{"formula": "lanthanum cobalt gallium oxide La2CoGaO6", "sg": "R-3", "case": "at 600 K", "xc": "r2SCAN+U", "lattice thermal conductivity [W m⁻¹ K⁻¹]": 1.9, "κL (isotopically pure) [W m⁻¹ K⁻¹]": 1.9, "lattice thermal conductivity κL for 100 nm grains [W m⁻¹ K⁻¹]": 1.8, "lattice thermal diffusivity αL [mm²/s]": 0.56, "ρc_v [MJ/(m³ K)]": 3.42, "specific-heat-weighted anharmonic phonon linewidth in percent of frequency": 6.9}
{"formula": "aluminum vanadium chloride Al2VCl8", "sg": "C2/c", "case": "at 300 K", "xc": "r2SCAN+U+rVV10", "lattice thermal conductivity along [001] [W m⁻¹ K⁻¹]": 1.6}
{"formula": "hafnium tin oxide Hf3SnO8", "sg": "P2", "case": "at 600 K", "xc": "DFT (r2SCAN)", "lattice contribution to the thermal conductivity parallel to a [W m⁻¹ K⁻¹]": 6.2, "b-axis lattice thermal conductivity [W m⁻¹ K⁻¹]": 4.2, "lattice thermal conductivity along [001] [W m⁻¹ K⁻¹]": 6.2}
{"formula": "MnVF4", "sg": "P21/c", "case": "at 300 K", "xc": "r2SCAN+U", "lattice contribution to the thermal conductivity parallel to a [W m⁻¹ K⁻¹]": 7.3, "b-axis lattice thermal conductivity [W m⁻¹ K⁻¹]": 6.2, "lattice thermal conductivity along [001] [W m⁻¹ K⁻¹]": 7.9}
{"formula": "Cu2MnGeSe4", "sg": "Pmn21", "case": "at 300 K", "xc": "DFT (r2SCAN)", "lattice contribution to the thermal conductivity parallel to a [W m⁻¹ K⁻¹]": 3.9, "b-axis lattice thermal conductivity [W m⁻¹ K⁻¹]": 3.2, "lattice thermal conductivity along [001] [W m⁻¹ K⁻¹]": 4.0}
{"formula": "Cd4Te3Se", "sg": "R3m", "case": "at 300 K", "xc": "r2SCAN+rVV10", "lattice contribution to the thermal conductivity parallel to a [W m⁻¹ K⁻¹]": 3.4, "b-axis lattice thermal conductivity [W m⁻¹ K⁻¹]": 3.4, "lattice thermal conductivity along [001] [W m⁻¹ K⁻¹]": 3.3}
{"formula": "SrRuSbO6", "sg": "P312", "case": "at 600 K", "xc": "DFT (r2SCAN)", "lattice contribution to the thermal conductivity parallel to a [W m⁻¹ K⁻¹]": 4.8, "b-axis lattice thermal conductivity [W m⁻¹ K⁻¹]": 4.8, "lattice thermal conductivity along [001] [W m⁻¹ K⁻¹]": 2.1}
{"formula": "samarium rhodium oxide SmRhO3", "sg": "Pnma", "case": "at 300 K", "xc": "DFT (r2SCAN)", "lattice contribution to the thermal conductivity parallel to a [W m⁻¹ K⁻¹]": 8.7, "b-axis lattice thermal conductivity [W m⁻¹ K⁻¹]": 6.6, "lattice thermal conductivity along [001] [W m⁻¹ K⁻¹]": 7.0}
{"formula": "LaAgTe2", "sg": "P21/c", "case": "at 300 K", "xc": "r2SCAN+rVV10", "lattice thermal conductivity [W m⁻¹ K⁻¹]": 1.0, "κL (isotopically pure) [W m⁻¹ K⁻¹]": 1.0, "lattice thermal conductivity κL for 100 nm grains [W m⁻¹ K⁻¹]": 0.76, "lattice thermal diffusivity αL [mm²/s]": 0.74, "ρc_v [MJ/(m³ K)]": 1.37, "specific-heat-weighted anharmonic phonon linewidth in percent of frequency": 4.0}
{"formula": "antifluorite Ca2Si", "case": "at 600 K", "xc": "DFT (r2SCAN)", "lattice thermal conductivity [W m⁻¹ K⁻¹]": 4.3, "κL (isotopically pure) [W m⁻¹ K⁻¹]": 4.4, "lattice thermal conductivity κL for 100 nm grains [W m⁻¹ K⁻¹]": 3.4, "lattice thermal diffusivity αL [mm²/s]": 3.3, "ρc_v [MJ/(m³ K)]": 1.33, "specific-heat-weighted anharmonic phonon linewidth in percent of frequency": 4.6}
{"formula": "Li2TeO3", "sg": "C2/c", "case": "at 300 K", "xc": "r2SCAN+rVV10", "lattice thermal conductivity [W m⁻¹ K⁻¹]": 6.0, "κL (isotopically pure) [W m⁻¹ K⁻¹]": 6.1, "lattice thermal conductivity κL for 100 nm grains [W m⁻¹ K⁻¹]": 4.4, "lattice thermal diffusivity αL [mm²/s]": 2.6, "ρc_v [MJ/(m³ K)]": 2.33, "specific-heat-weighted anharmonic phonon linewidth in percent of frequency": 1.9}
{"formula": "zinc platinum oxide ZnPtO3", "sg": "R-3", "case": "at 300 K", "xc": "DFT (r2SCAN)", "lattice contribution to the thermal conductivity parallel to a [W m⁻¹ K⁻¹]": 15, "b-axis lattice thermal conductivity [W m⁻¹ K⁻¹]": 15, "lattice thermal conductivity along [001] [W m⁻¹ K⁻¹]": 8.0}
{"formula": "zinc palladium oxide ZnPdO3", "sg": "R-3", "case": "at 600 K", "xc": "DFT (r2SCAN)", "lattice thermal conductivity [W m⁻¹ K⁻¹]": 5.2, "κL (isotopically pure) [W m⁻¹ K⁻¹]": 5.2, "lattice thermal conductivity κL for 100 nm grains [W m⁻¹ K⁻¹]": 3.7, "lattice thermal diffusivity αL [mm²/s]": 1.4, "ρc_v [MJ/(m³ K)]": 3.62, "specific-heat-weighted anharmonic phonon linewidth in percent of frequency": 2.6}
{"formula": "Sr6Te3Se2S", "sg": "C2/m", "case": "at 300 K", "xc": "r2SCAN+rVV10", "lattice contribution to the thermal conductivity parallel to a [W m⁻¹ K⁻¹]": 5.7, "b-axis lattice thermal conductivity [W m⁻¹ K⁻¹]": 5.4, "lattice thermal conductivity along [001] [W m⁻¹ K⁻¹]": 5.2}
{"formula": "GaSiS3", "sg": "P-31m", "case": "at 300 K", "xc": "r2SCAN+rVV10", "lattice contribution to the thermal conductivity parallel to a [W m⁻¹ K⁻¹]": 4.4, "b-axis lattice thermal conductivity [W m⁻¹ K⁻¹]": 4.4, "lattice thermal conductivity along [001] [W m⁻¹ K⁻¹]": 1.7}
{"formula": "intermetallic Ba3Bi2", "sg": "P-3m1", "case": "at 600 K", "xc": "r2SCAN+rVV10", "lattice thermal conductivity [W m⁻¹ K⁻¹]": 0.46, "κL (isotopically pure) [W m⁻¹ K⁻¹]": 0.46, "lattice thermal conductivity κL for 100 nm grains [W m⁻¹ K⁻¹]": 0.39, "lattice thermal diffusivity αL [mm²/s]": 0.51, "ρc_v [MJ/(m³ K)]": 0.90, "specific-heat-weighted anharmonic phonon linewidth in percent of frequency": 7.1}